First-principles data

Compound & Space group & Functional & Result \\
\hline
ZnNiGeO$_4$ & Pnma, no. 62 & r2SCAN+U & crystallographic density D$_x$ 5.68 g/cm^3; energy above the convex hull of competing phases 74 meV/atom \\
SrIr$_2$Si$_2$ & I4/mmm, no. 139 & r²SCAN & shear elastic modulus 92 GPa; modulus of elasticity 218 GPa \\
α-zinc diphosphide & P4$_3$2$_1$2, no. 96 & derived from a search for surface states (r2SCAN) & surface-to-bulk band gap ratio (semilocal DFT) 100 % \\
Y$_4$In$_3$(BAs$_2$O$_8$)(AsO$_4$)$_6$ & I$\bar{4}$2m, no. 121 & B3LYP & calculated E$_g$^dir 4.47 eV; calculated band-gap energy (incl. SOC) 4.46 eV; crystallographic density D$_x$ 4.79 g/cm^3; energy above the convex hull of competing phases 156 meV/atom \\
Cd$_2$Si$_2$AsP$_3$ & C2, no. 5 & r2SCAN+rVV10 & formation energy -0.3 eV atom⁻¹ \\
HfZr$_2$SnO$_8$(11$\bar{1}$) & P2, no. 3 & r²SCAN & NH$_3$ adsorption energy at a metal or metalloid cation site -1.94 eV \\
Zr$_2$BN & Cmcm, no. 63 & r²SCAN & calculated band-gap energy 0.0 eV \\
Pd$_3$S$_2$(10$\bar{1}$1) & R32, no. 155 & RPA, on RPBE's structures & RPA adsorption energy of H 0.32 eV \\
YNb$_4$S$_8$ & P6$_3$/mmc, no. 194 & r²SCAN & formation energy -1.6 eV atom⁻¹ \\
ZnTeO4 & P21/c & r²SCAN & crystallographic density D$_x$ 6.30 g/cm^3; energy above the convex hull of competing phases -23 meV/atom; cohesive energy 3.77 eV atom⁻¹ \\
MgSb$_2$(PO$_4$)$_2$(OH)$_2$ & P1, no. 1 & HSE06 with spin-orbit coupling & E$_g$,dir − E$_g$ (HSE06+SOC) 0.01 eV; spin–orbit lowering of the HSE06 gap E$_g$ 0.05 eV \\
ZrOTe(001) & P4/nmm, no. 129 & r²SCAN & surface energy per unit area 0.0 J/m² \\